Simulation summary

gas-phase dissociative electron attachment e⁻ + GeMe3(vinyl) → GeMe2(vinyl) + CH3⁻ | B2GP-PLYP-D3(BJ)//ωB97X-D3(BJ) (remark: not checked against measurements) | thermodynamic energy threshold E_thr at 0 K 3.39 eV
gas-phase dissociative electron attachment e⁻ + SiCl3(NHMe) → SiCl3 + NHMe⁻ | PBE0-D3(BJ)//ωB97X-D3(BJ) (remark: not checked against measurements) | thermodynamic energy threshold E_thr at 0 K 3.95 eV